Calculated properties

elementary step ZnCl2* → ZnCl* + Cl* on Zn-covered Rh(111) with 11.9 preadsorbed Zn atoms per nm², surface cell area 1.01 nm² / RPBE//rev-vdW-DF2 (remark: the surface itself rearranges; an adsorbed state may be short-lived) / activation energy from the adsorbed reactant: 0.00 eV
elementary step MoOCl4* → MoCl4* + O* on Si-covered Mo(110) with 10.7 preadsorbed Si atoms per nm², surface cell area 1.12 nm² / RPBE//rev-vdW-DF2 (remark: the surface itself rearranges; an adsorbed state may be short-lived; it may split as it lands; a ligand has nearly left the adsorbed molecule) / activation energy from the adsorbed reactant: 0.59 eV
decomposition of adsorbed CNC(CH2)NC to adsorbed CH2CNC and CN over the ruthenium (0001) surface with 3.9 preadsorbed CN per square nanometer, surface cell area 1.02 nm² / r²SCAN+rVV10//rev-vdW-DF2 (remark: the same calculation in rev-vdW-DF2 missed its lab check on clean surfaces' barriers; the layer rearranges into a higher form than its reference, and a lower one may exist) / activation energy from the adsorbed reactant: 1.20 eV / Ea of the reverse step, with the products adsorbed apart as the reference: 0.53 eV
the reaction TiCl* → Ti* + Cl* on Si-terminated C54-TiSi2(111) precovered with 8.8 Si per nm², 1.36 nm² cell / optB88-vdW//rev-vdW-DF2 (remark: the same calculation in rev-vdW-DF2 missed its lab check on clean surfaces' barriers) / activation energy from the adsorbed reactant: 1.09 eV / Ea of the reverse step, with the products adsorbed apart as the reference: 0.19 eV / change in transition-state energy from the clean surface, with both energies relative to the gas: -0.25 eV
*CH3CH2I → *CH3CHI + *H over Ir(111) / r²SCAN+rVV10//rev-vdW-DF2 (remark: the same calculation in rev-vdW-DF2 missed its lab check; a reactant or product has no intact minimum) / activation energy from the adsorbed reactant: 0.77 eV / transition-state energy referenced to the vapour-phase reactant: -0.64 eV
surface reaction CNH_ads → NH_ads + C_ads over Ni(111) / r²SCAN+rVV10//rev-vdW-DF2 (remark: the same calculation in rev-vdW-DF2 missed its lab check) / activation energy from the adsorbed reactant: 1.50 eV
AlH2Cl* dissociation to AlH2* + Cl* on the IrAl(110) surface exposing both Al and Ir / optB88-vdW//rev-vdW-DF2 (remark: the same calculation in rev-vdW-DF2 missed its lab check; a bond is so stretched that an adsorbate may be little more than its pieces; the top lies below the separated reactants or products) / activation energy from the adsorbed reactant: 0.78 eV
the reaction WO2F2* → WO2F* + F* on W(110) / r²SCAN+rVV10//rev-vdW-DF2 (remark: the same calculation in rev-vdW-DF2 missed its lab check) / activation energy from the adsorbed reactant: 0.87 eV / transition-state energy referenced to the vapour-phase reactant: -3.47 eV